Computed values

r²SCAN+rVV10 gives Se substituting for Ti in ramsdellite TiO2 (1 out of 8) a ΔE_sub of 8.44 eV.
HSE06 gives a neutral Al vacancy (next to 3 Co and 3 Cu) in Hf2CoCu3Al2 (space group #156) (supercell of 32 atoms) an average DOS within approximately ±0.4 eV of the Fermi level of 0.419 states/eV per atom.
HISS gives the (100) facet of CsBi2F7 (space group #65) (7.3 Å thin film) a CBM depth below vacuum of 2.15 eV.
HSE06 gives a neutral Mg vacancy (next to 12 Mg) in Mg14ZrNi (space group P-6m2) (32-atom cell) an average DOS within approximately ±0.4 eV of the Fermi level of 0.391 states/eV per atom.
HLE16 predicts that a sheet of Pd2GeO6 (space group C2/m) (3 layers) has an ionisation energy of 10.16 eV.
r²SCAN predicts that a neutral Mn vacancy in BaMn2As2O (space group #123) (supercell of 24 atoms) has an average DOS within approximately ±0.4 eV of the Fermi level of 0.322 states/eV per atom, a spin polarization near the Fermi level of -1.33 %, a total spin magnetic moment of the cell of 4.31 Bohr magnetons and a highest spin magnetic moment among all atomic sites of 3.739 Bohr magnetons.
HSE06 predicts that the (110) facet of TaNbWRu (space group #216) (6.7 Å thin film) (remark: doubtful: it includes the strain energy of another functional's geometry) has a γ_surf of 3.26 J/m2.
PBEsol+DMFT gives MnFe2PtNi2 (space group #99) (remark: not the ground state) a calculated VBM–CBM gap of 0.00 eV.